DFT results

According to r2SCAN+rVV10, the reaction [C2H5S]* + HfCl4 → Cl* + [C2H5S]HfCl3* at a full inhibitor layer of ethanethiol (bound by EtSH → C2H5S* + ½ H2; 6.1 per nm²), less one molecule per cell, on bare W(110) (1.48 nm² cell) (remark: not checked against measurements; the top may be a constrained point on the way into the layer) has an apparent activation energy relative to the separated reactants of -0.14 eV. According to ωB97M-V//r2SCAN+rVV10, the reaction O-H* + Ta(NMe2)5 → O-Ta(NMe2)4* + HNMe2 (Ta(NMe2)5 = pentakis(dimethylamido)tantalum) at a full inhibitor layer of (dimethylamino)trimethylsilane (bound by SiMe3(NMe2) + H* → SiC3H9* + C2H7N; 0.7 per nm²) on amorphous SiO$_2$ with a methylated surface, used as a model of SiOCH, having 2.8 Si-CH$_3$ and 1.4 OH per square nanometer (A = 1.45 nm² per cell) (remark: not checked against measurements; one patch of a glass that a learned potential made; the slab may have a lower form) has an apparent activation energy relative to the separated reactants of 0.11 eV, an E$_a$ from the adsorbed state of 1.04 eV, a TS energy on the inhibited surface relative to that on the uninhibited surface, each at its best site of 0.96 eV, an energy of the adsorbed products relative to the separated reactants of -1.31 eV and a ΔE, separated reactants → separated products of -0.72 eV. According to rev-vdW-DF2//r2SCAN+rVV10, the reaction Mo(CO)6 → MoC6O6(NH2)* (in which the surface's Si-N bond parts, with what it took from the surface in brackets) at a full inhibitor layer of trichloro(propyl)silane (bound by Si(nPr)Cl3 + H* → SiC3H7Cl2* + HCl; 2.6 per nm²) on amorphous Si$_3$N$_4$ film surface with NH$_2$ and NH site densities of 4.3 and 4.3 nm⁻², respectively (A = 1.16 nm² per cell) (remark: not checked against measurements; a higher saddle may lie on the way; an unconfirmed saddle; its edge-sharing tetrahedra may be unusually reactive; one patch of a glass that a learned potential made; the slab has a lower form) has an apparent activation energy relative to the separated reactants of 2.74 eV, an E$_a$ from the adsorbed state of 3.27 eV and a TS energy on the inhibited surface relative to that on the uninhibited surface, each at its best site of 1.70 eV. At the optB88-vdW//r2SCAN+rVV10 level, the reaction [C2H5S]* + Hf(NMe2)4 → NMe2* + [C2H5S]Hf(NMe2)3 (Hf(NMe2)4 = tetrakis(dimethylamido)hafnium) at a full inhibitor layer of ethanethiol (bound by EtSH → C2H5S* + ½ H2; 6.1 per nm²) on clean Cu(111) surface (A = 1.48 nm² per cell) (remark: not checked against measurements; a higher saddle may lie on the way; a surface atom is drawn up, over an unknown barrier; an inhibitor lifts off the surface, over an unknown barrier; from a constrained structure, not a true saddle; includes a rearrangement of the surface; the top may be a constrained point on the way into the layer) shows an apparent activation energy relative to the separated reactants of 1.67 eV. At the rev-vdW-DF2//r2SCAN+rVV10 level, the reaction Hf(NMe2)4 → C8H23HfN4* + H* (by C-H scission; Hf(NMe2)4 = tetrakis(dimethylamido)hafnium) at a full inhibitor layer of HCOOH (bound by HCOOH → CHO2* + ½ H2; 7.6 per nm²) on clean Ru(0001) surface (A = 1.57 nm² per cell) (remark: not checked against measurements; the inhibitors move aside, over an unknown barrier) shows an apparent activation energy relative to the separated reactants of 0.38 eV, an E$_a$ from the adsorbed state of 1.18 eV, a TS energy on the inhibited surface relative to that on the uninhibited surface, each at its best site of 3.22 eV and an energy of the adsorbed products relative to the separated reactants of -0.46 eV. According to HSE06-D3(BJ)//r2SCAN+rVV10, the reaction Hf(NMe2)4 → HfC8H24N4(H)* (in which the surface's O-H bond parts, with what it took from the surface in brackets; Hf(NMe2)4 = tetrakis(dimethylamido)hafnium) at a full inhibitor layer of butanethiol (bound by BuSH + OH* → C4H9S* + H2O; 3.3 per nm²), less one molecule per cell, on amorphous HfO$_2$ surface bearing 6.7 OH groups per nm² (A = 1.19 nm² per cell) (remark: not checked against measurements; from a constrained structure, not a true saddle; one patch of a glass that a learned potential made) has an apparent activation energy relative to the separated reactants of -1.03 eV and a TS energy on the inhibited surface relative to that on the uninhibited surface, each at its best site of 1.45 eV. According to optB88-vdW//r2SCAN+rVV10, the reaction Mo(MeCp)(CO)2(NO) → Mo(MeCp)(CO)(NO)* + CO (Mo(MeCp)(CO)2(NO) = dicarbonyl(methylcyclopentadienyl)(nitrosyl)molybdenum) at a full inhibitor layer of (dimethylamino)trimethylsilane (bound by SiMe3(NMe2) + H* → SiC3H9* + C2H7N; 2.7 per nm²), less one molecule per cell, on amorphous Al2O3 with 7.2 OH per nm² (1.11 nm² cell) (remark: not checked against measurements; from a constrained structure, not a true saddle; one patch of a glass that a learned potential made; the slab has a lower form; the true top may be higher) has an apparent activation energy relative to the separated reactants of -0.29 eV, an E$_a$ from the adsorbed state of 0.74 eV and a TS energy on the inhibited surface relative to that on the uninhibited surface, each at its best site of -0.33 eV. At the rev-vdW-DF2//r2SCAN+rVV10 level, the reaction Ru(tmm)(CO)3 → C7H5O3Ru* + H* (by C-H scission; Ru(tmm)(CO)3 = tricarbonyl(trimethylenemethane)ruthenium) at a full inhibitor layer of butanal (bound by butanal → C4H7O* + ½ H2; 5.9 per nm²), less one molecule per cell, on clean Mo(110) surface (A = 1.54 nm² per cell) (remark: not checked against measurements; an unconfirmed saddle; the inhibitors move aside, over an unknown barrier) shows an apparent activation energy relative to the separated reactants of 1.98 eV, an E$_a$ from the adsorbed state of 2.27 eV and a TS energy on the inhibited surface relative to that on the uninhibited surface, each at its best site of 6.59 eV.